- diffusion of the pair of substitutional S and a vacancy on Ni sites along the Σ5 (310)[001] symmetric tilt grain boundary in CsCl-type NiAl: RPBE (remark: not checked against measurements) segregation energy referenced to the identical defect in bulk NiAl (negative values favor segregation) -1.95 eV